DFT results

Crystal, Symmetry, Case, Theory, Remark, Result
chromium tantalate (CrTaO4), #109, "(110) facet, 9.3 Å slab", r2SCAN+rVV10, -, electron affinity χ 5.02 eV
Th2CoAu3, P-6m2, -, r²SCAN, -, calculated energy gap 0.00 eV
gallium(III) oxide (Ga2O3), -, "film, in (0001) orientation,, ≈9 Å thick, Ga → Sc substitution at the outermost Ga sites", PBEsol, -, average nearest-neighbor distance 1.918 Å; geometric thickness (center to center of the outermost atoms) 7.752 Å; distance from a substituted site to the nearest host atom in the film 1.899 Å
L10 PdAu, -, -, WC, doubtful, average DOS within approximately ±0.4 eV of the Fermi level 0.757 states/eV per atom